Compound, Symmetry, System, Theory, Remark, Result
BaAg2, P6/mmm, "(11-20) facet, d_slab = 7.2 Å", r2SCAN, -, surface energy per unit area 0.66 J/m2
TiIrCo2, P4/mmm, "neutral Co-on-Ir antisite, 32-atom cell, from the pure elements", r2SCAN, "doubtful: the cells may be in different spin or electronic states, so their differences needn't come from the stated change", formation energy -1.07 eV
Nb2Ir2In, P4/mbm, "(100) surface, 3.8 Å film", r2SCAN+D3(BJ)+SOC, doubtful: it includes the strain energy of another functional's geometry, surface energy per unit area 2.45 J/m2
NiAu2In, I4/mmm, "(100) surface, 4.0 Å film", r2SCAN, -, WF 4.48 eV
perovskite LuGaO3, Pnma, "(0 0 1) facet, d_slab = 10.3 Å", r2SCAN+rVV10, -, surface energy per unit area 1.92 J/m2
V3Sn, P4/mmm, "neutral vanadium-on-Sn antisite, cell size N_atoms = 32", r2SCAN+SOC, -, density of electronic states g(E) within roughly 0.4 eV on either side of the Fermi level 0.924 states/eV per atom
NaIO3, Pnma, "(100) surface, 6.4 Å film", r2SCAN, -, surface energy per unit area 0.35 J/m2
NiAs-type MgTe, -, "Cr-on-Mg substitution, site fraction 1/24", rMS-RPBEl, -, net spin magnetization integrated over the cell 4.001 Bohr magnetons; maximum atom-resolved spin moment 3.825 Bohr magnetons
NiSnSb, R-3m, "(0001) facet, d_slab = 7.0 Å", r2SCAN, -, density of electronic states g(E) within roughly 0.2 eV on either side of the Fermi level 0.636 states/eV per atom
Zr3Nb2CN4, Cm, -, HSE12s, -, density of electronic states g(E) within roughly 0.4 eV on either side of the Fermi level 0.298 states/eV per atom
TiPd, -, "(100)-oriented film, ≈11-Å-thick layer", LDA, -, calculated band gap 0.00 eV
Pt5Se8Te2, P-3m1, "neutral Pt self-interstitial, 45-atom supercell, referenced to the pure elements", r2SCAN+D3(BJ)+SOC, doubtful: it includes the strain energy of another functional's geometry, formation energy 1.47 eV
NaLaHf2O6, Imm2, -, PBE0, -, calculated largest energy gap near the Fermi level 6.513 eV; calculated energy gap between occupied and unoccupied states 6.513 eV
Cs2SnCl3Br, I4mm, -, HSE06, -, volume per atom 39.9 A^3/atom
Ti2CAs, R-3m, -, LDA, -, density of electronic states g(E) within roughly 0.2 eV on either side of the Fermi level 0.699 states/eV per atom; mean Fermi velocity ⟨v_F⟩ 3.077 10⁵ m/s
CuZnRhO4, Imma, "neutral Cu vacancy, 28-atom cell, from the pure elements", r2SCAN, -, formation energy 2.20 eV
RuIrO4, I4_1md, "(1 1 0) facet, d_slab = 11.2 Å", r2SCAN+rVV10, -, surface energy per unit area 2.45 J/m2
Ag2SnTiS4, Pmn21, "(010) surface, 13.1 Å film", MVS, -, calculated minimum direct energy gap 1.429 eV
Sc5Co2, C2/c, "(0 0 1) facet, d_slab = 15.8 Å", r2SCAN+rVV10, doubtful: it includes the strain energy of another functional's geometry, surface energy per unit area 1.63 J/m2
Fe3Ni4Ga, I4/mmm, "(100) surface, 5.3 Å film", r2SCAN, -, WF 4.61 eV
LaYCrN4, P2_1/m, -, OFR2, doubtful: it includes the strain energy of another functional's geometry, ΔH_f -1.36 eV per atom
Y3Ir2RhZn3, P-62m, -, HSEsol, -, density of electronic states g(E) within roughly 0.4 eV on either side of the Fermi level 0.389 states/eV per atom
Ca2BiSbO6, R-3, "Sn substituting for Sb, 1 in 4", PBEsol, -, substitutional energy 0.82 eV
Cr4Ru, I4/m, "(1 0 0) facet, d_slab = 12.8 Å", HSE06, -, calculated band gap 0.00 eV
MgAlB4, P6/mmm, "Ag-on-Mg substitution, site fraction 1/4", r2SCAN, -, density of electronic states g(E) within roughly 0.4 eV on either side of the Fermi level 0.128 states/eV per atom
La4AsTe3, R-3m, "neutral La vacancy (next to 3 As and 3 Te), 32-atom cell", rMS-RPBEl, -, density of electronic states g(E) within roughly 0.4 eV on either side of the Fermi level 0.505 states/eV per atom
BaNiO3, P6_3mc, "(11-20) facet, d_slab = 8.4 Å", HSE06, -, calculated minimum direct energy gap 2.551 eV
In3GaAl2Sb6, P2, "Tl-on-Al substitution, site fraction 1/4", PBEsol, -, calculated energy gap between occupied and unoccupied states 0.000 eV
Ba3Pt4Zn7, P-1, "neutral Zn-on-Pt antisite (7-fold site), 28-atom cell, from the pure elements", HSE06, doubtful: it includes the strain energy of another functional's geometry, formation energy 1.86 eV
NaLiY2F8, Cmcm, "neutral F vacancy (next to 1 Li, 1 Na and 2 Y), 24-atom cell, from the pure elements", LDA, doubtful: it includes the strain energy of another functional's geometry, formation energy 7.42 eV
RhPt3, Pm-3m, "(111) surface, 6.7 Å film", r2SCAN, -, density of electronic states g(E) within roughly 0.2 eV on either side of the Fermi level 2.108 states/eV per atom
Al7P3As4, P1, "neutral Al vacancy defect (site 6 of 7), cell size N_atoms = 28", r2SCAN, "doubtful: the moment doesn't fit the electron count, so bands are partly filled on this k-mesh", calculated largest energy gap near the Fermi level 0.981 eV; calculated energy gap between occupied and unoccupied states 0.000 eV